Computed values

Formula & Space group & Theory & Result \\
\hline
VS2 & P3 & r2SCAN+rVV10 & E_exfol 17.8 meV/Å² \\
LiTiV2F15 & R3c & r2SCAN+U+rVV10 & E_exfol 31.4 meV/Å² \\
Fe7Si3O10(OH)8 & P1 & r2SCAN+U+rVV10 & E_exfol 55.9 meV/Å² \\
VTe3 & Cmcm & r2SCAN+rVV10 & E_exfol 26.4 meV/Å² \\
BN (boron nitride) & P-62c & r2SCAN+D4 & E_exfol 18.3 meV/Å² \\
Zr3Te4 & P-3m1 & r2SCAN+rVV10 & E_exfol 28.9 meV/Å²; non-dispersion part of the exfoliation energy 9.3 meV/Å² \\
NiPtTe4 & P2/m & r2SCAN+rVV10 & E_exfol 32.4 meV/Å²; non-dispersion part of the exfoliation energy 11.8 meV/Å² \\
α-bismuth selenide & - & r2SCAN+rVV10 & E_exfol 18.5 meV/Å²; non-dispersion part of the exfoliation energy 4.2 meV/Å² \\
GaAlS3 & R3m & r2SCAN+rVV10 & E_exfol 24.5 meV/Å² \\
BiS2 (bismuth disulfide) & C2/m & r2SCAN+rVV10 & E_exfol 40.1 meV/Å²; non-dispersion part of the exfoliation energy 23.1 meV/Å² \\
Hg2Co12Si16O41Cl8 & Cm & r2SCAN+U+rVV10 & E_exfol 3.6 meV/Å² \\
Mn2GeSi4O12 & P-1 & r2SCAN+U+rVV10 & E_exfol 15.0 meV/Å² \\